DFT results

## ZnCu<sub>2</sub>Hf (Fm-3m)
DFT (r2SCAN) results
imaginary part of the dielectric constant due to interband transitions at 0.5 eV: 15
imaginary part of the dielectric constant due to interband transitions at 0.75 eV: 29
imaginary part of the dielectric constant due to interband transitions at 1 eV: 32
imaginary part of the dielectric constant due to interband transitions at 1.25 eV: 26
imaginary part of the dielectric constant due to interband transitions at 1.5 eV: 22
imaginary part of the dielectric constant due to interband transitions at 2 eV: 14

## Ga<sub>2</sub>MnMg (P4/mmm)
DFT (r2SCAN) results
imaginary part of the dielectric constant due to interband transitions at 0.5 eV: 63
imaginary part of the dielectric constant due to interband transitions at 0.75 eV: 49
imaginary part of the dielectric constant due to interband transitions at 1 eV: 55
imaginary part of the dielectric constant due to interband transitions at 1.25 eV: 45
imaginary part of the dielectric constant due to interband transitions at 1.5 eV: 38
imaginary part of the dielectric constant due to interband transitions at 2 eV: 31

## Ba2Zn15In2 (R-3m)
DFT (r2SCAN) results
imaginary part of the dielectric constant due to interband transitions at 3 eV: 12
imaginary part of the dielectric constant due to interband transitions at 5 eV: 3.2

## ZnTi<sub>3</sub>N (Pm-3m)
DFT (r2SCAN) results
imaginary part of the dielectric constant due to interband transitions at 3 eV: 11
imaginary part of the dielectric constant due to interband transitions at 5 eV: 6.3